Simulation summary

GGA-PBEsol gives Cu2Al in Immm a transverse acoustic velocity vT in polycrystalline form of 2.531 km s⁻¹ and a Debye temperature from elastic constants of 367.9 K.